crystal & system & functional & remark & change in atomic-sphere s occupancy Δn$_s$ (same atom, with the defect minus without) \\
\hline
amorphous InGaZnO4 (cooled at 270 K/ps) & Zn atom (with a share of the trapped electrons; neighbours O at 1.98, 2.17 and 2.20 Å; nearest metal In at 2.58 Å; 1.57 Å from the defect) at an O vacancy holding one H (charge -1; as H on metal; the missing O was bonded to 1 In, 1 Ga and 1 Zn; nearest metals Zn at 1.6 Å, In at 2.0 Å, Ga at 2.5 Å, Zn at 3.1 Å and Zn at 3.5 Å) & DFT-r2SCAN & a learned potential made the glass; it may ionize in a larger cell; metals trap two of the electrons, and in HSE06 such forms are almost never as stable as charge +1; includes a lasting rearrangement of the glass & 0.10 \\
glassy In$_2$O$_3$ & In atom (with a share of the trapped electrons; neighbours O at 2.06, 2.06 and 2.09 Å; nearest metal In at 3.23 Å; 2.96 Å from the defect) at interstitial H (charge -1; as a hydroxyl; nearest metals In at 2.6 Å, In at 2.6 Å, In at 2.8 Å, In at 2.9 Å and In at 3.0 Å) & DFT-r2SCAN & a learned potential made the glass; it may ionize in a larger cell; metals trap two of the electrons, and in HSE06 such forms are almost never as stable as charge +1; includes a lasting rearrangement of the glass & 0.09 \\
amorphous InGaZnO_x (In/Ga/Zn molar ratio 3/1/2) & In atom (with a share of the trapped electrons; neighbours O at 2.12, 2.14, 2.30 and 2.37 Å; nearest metal In at 2.87 Å; 1.69 Å from the defect) at an O vacancy holding one H (charge -1; as H on metal; the missing O was bonded to 2 In and 2 Zn; nearest metals In at 1.3 Å, In at 1.7 Å, In at 2.8 Å, Zn at 3.8 Å and Ga at 3.8 Å) & DFT-r2SCAN & a learned potential made the glass; metals trap two of the electrons, and in HSE06 such forms are almost never as stable as charge +1 & 0.07 \\
amorphous InGaZnO_x (In/Ga/Zn molar ratio 10/1/1) & In atom (with a share of the trapped electrons; neighbours O at 2.10, 2.11, 2.16 and 2.29 Å; nearest metal In at 3.20 Å; 2.28 Å from the defect) at an O vacancy (charge 0; the missing O was bonded to 3 In; nearest metals In at 1.8 Å, In at 2.3 Å, In at 2.3 Å, In at 3.1 Å and In at 3.6 Å) & DFT-r2SCAN & a learned potential made the glass; it may ionize in a larger cell & 0.07 \\
amorphous InGaZnO_x (In/Ga/Zn molar ratio 1/3/6) & Ga atom (with a share of the trapped electrons; neighbours O at 1.82, 1.90 and 1.92 Å; nearest metal Ga at 2.36 Å; 2.64 Å from the defect) at an O vacancy (charge 0; the missing O was bonded to 1 Ga and 3 Zn; nearest metals Zn at 2.1 Å, Zn at 2.1 Å, Zn at 2.5 Å, Ga at 2.6 Å and Ga at 3.1 Å) & DFT-r2SCAN & a learned potential made the glass & 0.08 \\
amorphous InGaZnO_x (In/Ga/Zn molar ratio 1/1/4) & Zn atom (with a share of the trapped electrons; neighbours O at 1.99, 1.99 and 2.01 Å; nearest metal Zn at 2.64 Å; 1.71 Å from the defect) at an O vacancy (charge 0; the missing O was bonded to 4 Zn; nearest metals Zn at 1.7 Å, Zn at 1.8 Å, Zn at 2.0 Å, Zn at 2.1 Å and Zn at 2.8 Å) & DFT-r2SCAN & a learned potential made the glass & 0.05 \\
amorphous In-Ga-Zn oxide (In:Ga:Zn = 1:3:2) & In atom (with a share of the trapped electrons; neighbours O at 2.10, 2.13, 2.21 and 2.39 Å; nearest metal In at 2.90 Å; 1.77 Å from the defect) at an O vacancy holding one H (charge -1; as H on metal; the missing O was bonded to 2 In and 1 Ga; nearest metals In at 1.4 Å, In at 1.8 Å, Ga at 2.3 Å, Zn at 3.4 Å and Zn at 3.4 Å) & DFT-r2SCAN & a learned potential made the glass; metals trap two of the electrons, and in HSE06 such forms are almost never as stable as charge +1 & 0.07 \\
amorphous In-Ga-Zn oxide (In:Ga:Zn = 3:1:1) & In atom (with a share of the trapped electrons; neighbours O at 2.11, 2.24, 2.27 and 2.31 Å; nearest metal In at 2.85 Å; 1.9 Å from the defect) at an O vacancy (charge 0; the missing O was bonded to 4 In; nearest metals In at 1.9 Å, In at 2.0 Å, In at 2.6 Å, In at 2.6 Å and In at 3.6 Å) & DFT-r2SCAN & a learned potential made the glass & 0.13 \\